{"compound": "InSnTe2", "space_group": "P4/mmm, #123", "system": "biaxially strained by +0.5% in the (001) plane", "method": "DFT-LDA", "remark": "without LO-TO splitting", "top zone-centre optical mode [1/cm]": 108}
{"compound": "ordered ScMg0.5Cd0.5InO4", "space_group": "Pm, #6", "method": "MACE-MPA-0 (machine-learned potential)", "remark": "without LO-TO splitting", "top zone-centre optical mode [1/cm]": 648}
{"compound": "rock-salt titanium nitride", "space_group": "Fm-3m, #225", "method": "PW91", "remark": "without LO-TO splitting", "top zone-centre optical mode [1/cm]": 506}
{"compound": "B3Bi3N8", "space_group": "P-6, #174", "method": "PET-OMAD-S (machine-learned potential)", "remark": "without LO-TO splitting", "top zone-centre optical mode [1/cm]": 1069}